Crystal  Case  Functional  Remark  Quadrupole coupling constant C_Q of ¹¹⁵In [MHz]  Asymmetry ηQ of the quadrupole coupling tensor
low-density amorphous InGaZnO4 (4.75 g/cm³)  In atom (bonded to 5 O; 3.41 Å from the defect) at interstitial H (charge +1; as a hydroxyl; nearest metals Ga at 2.5 Å, In at 2.8 Å, In at 2.9 Å, In at 3.0 Å and In at 3.0 Å)  r²SCAN  such values missed their lab check, which had only other elements; a learned potential made the glass; includes a lasting rearrangement of the glass  -179  0.77